- clean Pt(111), surface Pt atom (bonded to 9 Pt, and to O of the adsorbate; level with the adsorbate-free surface's top heavy atom) beside intact adsorbed hexafluoroacetylacetone (enol), coverage 0.94 per nm²: RPBE ΔSCF on r2SCAN+rVV10 geometries (remark: its lab check passed, but had no case like this) core-level Pt 4f7/2 binding energy (from the Fermi level, calibrated to one measured line) 71.24 eV, core-level Pt 4f7/2 binding-energy shift (relative to the substrate's own line) 0.18 eV
- hexagonal boron nitride, substitutional Mg impurity at the B site (MgB), net spin 2 μB at charge +1 and 1 μB at charge 0: DFT (r2SCAN) (remark: it has rearranged away from the named sites; the carrier changes its orbital on the way; from an extrapolated curve; such barriers missed their lab check, and real ones can be far lower) classical capture barrier from the configuration-coordinate curves (hole capture at charge 0) 0.00 eV
- Mg substituting for Si at the (114)[1-10] symmetric tilt grain boundary in C11b WSi2, substituting for Si 0.2 Å from the boundary plane, one solute atom per 0.82 nm²: DFT (r2SCAN) (remark: not checked against measurements) segregation energy from a substitutional site in bulk WSi2 (negative if bound) -0.02 eV
- layered hexagonal phase of GaN containing zinc at 16.7% and titanium at 16.7% of the cation sites, constrained to stay flat, clamped to the wurtzite phase's (0001) plane at -2% biaxial strain, one quasi-random Ga32Zn8Ti8N48 cell: HSE06 on r2SCAN+rVV10 geometries (remark: not checked against measurements) highest filled level relative to the wurtzite film's (aligned at the anions) 0.02 eV, lowest empty level relative to the wurtzite film's (aligned at the anions) 0.10 eV
- GaAs (gallium(III) arsenide), defect pair of antisite As on the Ga sublattice and a substitutional Be impurity at the Ga site (AsGa–BeGa), in its lowest form at each charge: hybrid DFT (HSE06) change in formation energy at a hydrostatic volume change of -1.5% (charge -1, Fermi level at the valence band top) -21 meV, change in formation energy at a hydrostatic volume change of +1.5% (charge -1, Fermi level at the valence band top) 17 meV, change in formation energy at -2% biaxial strain in the (001) plane in the most favourable orientation (charge -1, Fermi level at the valence band top) -142 meV, change in formation energy at +2% biaxial strain in the (001) plane in the most favourable orientation (charge -1, Fermi level at the valence band top) -136 meV, change in formation energy at -1% strain under uniaxial stress along [110] in the most favourable orientation (charge -1, Fermi level at the valence band top) -86 meV, change in formation energy at +1% strain under uniaxial stress along [110] in the most favourable orientation (charge -1, Fermi level at the valence band top) -48 meV
- amorphous In-Ga-Zn oxide (In:Ga:Zn = 1:2:1), O atom (bonded to 2 Ga and 1 Zn; to 3 Ga and 1 Zn without the defect; 2.26 Å from the defect) at an O vacancy (charge +2; the missing O was bonded to 1 In, 2 Ga and 1 Zn; nearest metals In at 2.2 Å, Ga at 2.3 Å, Ga at 2.3 Å, Zn at 2.4 Å and Ga at 3.2 Å): DFT (r2SCAN) (remark: not checked against measurements; a learned potential made the glass; includes a lasting rearrangement of the glass; without the cell's charged background, about 0.2 eV higher per unit of positive charge; with the core hole its sign may differ) initial-state O 1s binding-energy shift (relative to its element's mean in the defect-free film) 0.55 eV, initial-state O 1s binding-energy shift (relative to the same atom without the defect) -0.38 eV
- an extra Rh atom in amorphous Hf2Si2O5N2, charge +1, mean over cells: DFT (r2SCAN) (remark: not checked against measurements; a learned potential made the glass) barrier to migrate 10 Å from its lowest site 2.03 eV
- amorphous oxide of In and Ga in the atomic ratio 2:1, Ga atom (bonded to 6 O; 3.89 Å from the defect) at interstitial H (charge -1; as H on metal; nearest metals In at 1.9 Å, In at 2.0 Å, In at 2.3 Å, Ga at 3.2 Å and In at 3.3 Å): HSE06 on r2SCAN geometries (remark: such values missed their lab check; a learned potential made the glass; usually not the lowest form at this charge) quadrupole coupling C_Q of ⁷¹Ga -22.5 MHz
- monoclinic zirconium oxide, defect pair of a substitutional Nb impurity at the Zr site and a substitutional Sc impurity at the Zr site (NbZr–ScZr), charge -1, spin 1/2, about C1 symmetry, nucleus: Zr with 7 O at 2.04 to 2.29 Å, 3.41 Å from the atom with the most spin: hybrid DFT (HSE06) (remark: not checked against measurements) quadrupole coupling eQVzz/h of ⁹¹Zr -24.4 MHz, field-gradient asymmetry η 0.29
- Ta₂C (tantalum hemicarbide) (P3̄m1, no. 164), Mg in an interstitial position (Mgᵢ): DFT (r2SCAN) Bader charge of Mg 1.37 e, magnetic moment of Mg 0 μB, relaxation volume 17.8 Å³, shortest Mg-Ta distance 2.39 Å, shortest Mg-C distance 2.45 Å
- amorphous multicomponent oxide with In, Ga and Zn cations in a mole ratio of 1:4:1, O atom (bonded to 3 Ga at 1.86 to 1.96 Å), defect-free, quenched sample 3: LAK on r2SCAN geometries (remark: such values missed their lab check; a learned potential made the glass) quadrupole coupling C_Q of ¹⁷O 4.26 MHz
- Si (silicon) (Fd3̄m, no. 227), Bi_Si at a 60-degree perfect dislocation, Burgers vector 1/2⟨110⟩, line along ⟨110⟩, glide plane (111), core structure: glide set, with a 5/7 ring and its core atoms paired along the line, one defect per 15.4 Å of line: DFT (r2SCAN) distance from Bi to its nearest atom (at the core, charge +1) 2.66 Å, Löwdin charge of Bi (at the core, charge +1) 0.26 e, distance of its best site from the core's centre (charge +1) 3.7 Å, excess Voronoi volume of its best site in the clean core (charge +1) 13.2 %
- loss of one O atom from adsorbed MoOI₂ to the surface, forming MoI₂* and O*, on Si-terminated Mo₅Si₃(110): harmonic transition-state theory on RPBE//rev-vdW-DF2 (remark: the saddle has no imaginary mode on a rigid slab) log10 of the forward rate constant in s⁻¹ (200 °C) 12.3, log10 of the forward rate constant in s⁻¹ (300 °C) 12.4, log10 of the forward rate constant in s⁻¹ (400 °C) 12.5, log10 of the backward rate constant in s⁻¹ (300 °C, per site at unit coverages) 5.9
- ZnTe (F-43m), Al on Zn's site next to Al on Zn's site, in its lowest form at each charge: hybrid DFT (HSE06) (remark: not checked against measurements) relaxation volume (charge 0) 6.1 Å³, slope of the formation energy with tensile biaxial strain in the (001) plane (charge 0, minimum over orientations) -28 meV/%, slope of the formation energy with tensile biaxial strain in the (001) plane (charge 0, maximum over orientations) 5 meV/%, slope of the formation energy with tensile strain under uniaxial stress along [110] (charge 0, minimum over orientations) -29 meV/%, slope of the formation energy with tensile strain under uniaxial stress along [110] (charge 0, maximum over orientations) 9 meV/%
- amorphous multicomponent oxide with In, Ga and Zn cations in a mole ratio of 3:2:1, O atom (bonded to 1 In, 2 Ga and 1 Zn; 3.60 Å from the defect) at interstitial H (charge -1; as H on metal; nearest metals In at 1.8 Å, In at 1.9 Å, Ga at 2.9 Å, Ga at 3.0 Å and Ga at 3.1 Å): LAK on r2SCAN geometries (remark: such values missed their lab check; a learned potential made the glass; usually not the lowest form at this charge; includes a lasting rearrangement of the glass) quadrupole coupling C_Q of ¹⁷O -1.12 MHz
- gas-phase dissociation MnCp(CO)(SMe2)⁺ → Mn(CO)(SMe2)⁺ + Cp: ωB97M-V//ωB97X-D3(BJ) (remark: not checked against measurements; a ground state's spin is unsure) dissociation energy at 0 K 3.37 eV